[Boltzmann equation in r2SCAN+rVV10, with Hg's mass set to 112.4] ordered Mg₀.₅Hg₀.₅Te₀.₅Se₀.₅ (R3m), temperature: 300, mass of: Hg, mass: 112.4: share of the lattice thermal conductivity that is tunnelling between modes at 300 K by the Boltzmann equation in r2SCAN, with one element's mass changed = 5.50 %, share of the heat-carrying phonons' scattering that is by four-phonon collisions at 300 K by the Boltzmann equation in r2SCAN, with one element's mass changed = 35.4 %, free path beyond which half of the heat is carried at 300 K by the Boltzmann equation in r2SCAN, with one element's mass changed = 10.7 nm, lattice thermal conductivity along a at 300 K by the Boltzmann equation in r2SCAN, with one element's mass changed = 2.12 W/(m K), lattice thermal conductivity along b at 300 K by the Boltzmann equation in r2SCAN, with one element's mass changed = 2.12 W/(m K), lattice thermal conductivity along c at 300 K by the Boltzmann equation in r2SCAN, with one element's mass changed = 1.03 W/(m K)
[r2SCAN] intermetallic Sr₃Ga (P6₃/m): shear modulus = 10 GPa, Young's modulus = 26 GPa
[r2SCAN] lutetium ruthenium copper silicide (Lu₂RuCu₃Si₄) (P4̄m2): energy of formation = -0.63 eV per atom
[isotropic Eliashberg theory in r2SCAN] In2S (P-3m1): superconducting temperature by isotropic Eliashberg theory = 6.9 K
[r2SCAN] ScSbO3 (R3m), (10-11) surface (remark: may be polar): surface energy = 1.42 J/m²
[Boltzmann equation in r2SCAN] lithium copper indium telluride (LiCuIn₂Te₄) (I4̄): share of the lattice thermal conductivity that is tunnelling between modes at 300 K by the Boltzmann equation in r2SCAN = 0.83 %, ratio of the best direction's lattice thermal conductivity to the worst's at 300 K by the Boltzmann equation in r2SCAN = 1.04, lattice thermal conductivity in its worst direction at 300 K by the Boltzmann equation in r2SCAN = 5.82 W/(m K), mean width of the phonons, as a share of their frequency, at 300 K by the Boltzmann equation in r2SCAN = 1.86 %, mean lattice thermal conductivity at 300 K by the Boltzmann equation in r2SCAN = 5.89 W/(m K)
[r2SCAN] hafnium tin oxide (HfSnO₄) (Pmma), (001) face: surface energy = 1.28 J/m²
[HSE06, on the structure from r2SCAN] Cu2MnSiS4 (I-4): electronic permittivity = 6.02
[full matrix elements in PBEsol, on HSE06's bands] calcium bismuth oxide (CaBi₂O₆) (P3̄1m): electron mobility from full matrix elements = 120 cm²/(V s)
[B3LYP] ordered Mg₀.₅Zn₀.₅S (P4̄m2): net moment = 0.00 μB per atom
[r2SCAN+U, with HSE06's ε∞] nickel manganese oxide (Ni₂Mn₃O₈) (Pmn2₁): highest vibration at Γ, with the longitudinal shift = 745 cm⁻¹, static birefringence = 0.61
[r2SCAN] Sc₄GeTe₃(001) (C2/m): work function = 3.85 eV
[r2SCAN] Al₂Ge₂O₇ (C2/c): electronic permittivity by r2SCAN = 2.97
[r2SCAN] intermetallic VAu₅ (Cmmm): largest atomic moment = 2.54 μB, magnetisation = 0.00 T, size of the spin polarisation at Fermi level = 0.00 %, lead of parallel spins over the best other order = -42 meV per magnetic atom
[r2SCAN+rVV10] Tl₃GeTe₃ (P1̄): volume = 33.8 Å³ per atom
[r2SCAN, with independent particles] zirconium copper arsenide (Zr₂CuAs) (P2₁/m): film's extinction coefficient k at 365 nm = 2.23, film's refractive index n at 365 nm = 3.08
[r2SCAN] intermetallic Li₃Cu₃Ga₂ (R3m): density = 5.75 g/cm³, energy above competing phases = 25 meV/atom, cohesive energy = 2.97 eV/atom, states at Fermi level = 0.28 per eV per atom
[r2SCAN] kesterite Cu₂BeSnS₄, temperature: 300: lattice thermal conductivity along c at 300 K by the Boltzmann equation in r2SCAN = 6.97 W/(m K), rise in the lattice thermal conductivity in r2SCAN at 300 K with one isotope of each element = 1.16 %
[PBEsol] Hf2Pd3P3 (Pnma), (101) surface: surface energy = 1.50 J/m²
[r2SCAN+rVV10] copper gallium telluride (CuGa₅Te₈) (P4̄2m): lattice thermal conductivity in its best direction at 300 K by the Boltzmann equation in r2SCAN = 5.10 W/(m K)
[anisotropic Eliashberg theory in r2SCAN] lanthanum telluride (La₂Te) (I4/mmm): superconducting temperature by anisotropic Eliashberg theory in r2SCAN = 4.4 K
[r2SCAN+rVV10] Na3Cd2In9 (Immm): density = 6.16 g/cm³, energy above competing phases = 5 meV/atom, cohesive energy = 2.28 eV/atom, states at Fermi level = 0.28 per eV per atom
[r2SCAN] calcium indium oxide (CaIn₁₀O₁₆) (R3m), (101̄1) face (remark: may be polar): surface energy = 1.09 J/m²
[r2SCAN] strontium zinc silicide (Sr₂Zn₅Si₃) (P4mm): density = 5.10 g/cm³, energy above competing phases = 4 meV/atom, cohesive energy = 2.85 eV/atom, states at Fermi level = 0.25 per eV per atom